DFT results

With rVV10, we obtain for rock-salt CaO (Fm$\bar{3}$m, no. 225) (-2.4% biaxial strain parallel to (110)) a conduction-band effective mass of 0.56 m_0. Measurements on unstrained CaO (phase not stated) find an electron mass of 0.5 m_e (700 K, Hall mobility). Calculations on rhombohedral Sr$_{2}$BiSbO$_{6}$ (R$\bar{3}$, no. 148) with DFT (PBEsol) yield a conduction-band effective mass of 0.48 m_0. With rev-vdW-DF2, we obtain for Mo2O2ICl7 (P1) a conduction-band effective mass of 1.26 m_0. With SOGGA, we obtain for tetragonal AgCuAl$_{2}$S$_{4}$ (I$\bar{4}$2m, no. 121) a conduction-band effective mass of 0.21 m_0.